Simulation summary

Compound  Symmetry  Functional  Result
Sn4PTe2Se  P2/m  r²SCAN+rVV10  mean Bader basin volume V_Bader of Sn 23.5 Å3; mean Bader basin volume V_Bader of P 26.2 Å3; mean Bader basin volume V_Bader of Te 35.2 Å3; mean Bader basin volume V_Bader of Se 28.6 Å3
Nb3Fe8Al  P3m1  DFT-r2SCAN  mean Bader effective charge Q_B of Nb 0.88 e; mean Bader effective charge Q_B of Fe -0.45 e; mean Bader effective charge Q_B of Al 0.93 e
Cs2Li2SnCl6  C2/m  r²SCAN+rVV10  mean atomic volume 31 Å³ per atom
RbCoCrTe3  P21/m  r²SCAN+rVV10  DOS(E_F) 0.27 per eV per atom
KNaYF5  C2/c  DFT-r2SCAN  mean atomic volume 18 Å³ per atom
K4HgP2  R-3m  r²SCAN+rVV10 shifted to the HSE06 gap  n(E ⊥ c) at 589 nm 2.25; refractive index along the c axis at 589 nm 3.51
Cu10Ge3  P63/m  DFT-r2SCAN  mean atomic volume 13 Å³ per atom
VW4Cr3  P4/mmm  DFT-r2SCAN  imaginary part of the dielectric constant due to interband transitions at 3 eV 26; imaginary part of the dielectric constant due to interband transitions at 5 eV 23
Sc8In  I4/mmm  DFT-r2SCAN  net magnetic moment μ 0.0 μB per atom
NaNpO2(AsO4)  P-1  DFT-HSE06  theoretical smallest direct band-gap energy E_g,dir 3.72 eV
YPt7Sb2  I4/mmm  DFT-r2SCAN  C11 228 GPa; C12 156 GPa; C13 143 GPa; C33 237 GPa; C44 65.2 GPa; C66 102 GPa
VCrNi6  Amm2  DFT-r2SCAN  mean atomic volume 11 Å³ per atom